When a primary B recoil in BN (hexagonal BN structure, bonded to 3 N, 192-atom cell at 0 K, at r2SCAN+rVV10's lattice, kicked along [-1 0.31 0.69 0.57], 47° from pointing at a bonded neighbour, on a line that passes 0.8 Å from the N atom 4.0 Å ahead, one trajectory after a recoil of 42.8 eV) is calculated with r²SCAN molecular dynamics, the number of surviving B vacancies is 1, the number of surviving N vacancies is 1, the total number of atoms left in interstitial, off-lattice or antisite positions is 3, the number of same-species replacements is 0.00 and the final displacement of the primary knock-on atom is 2.9 angstrom.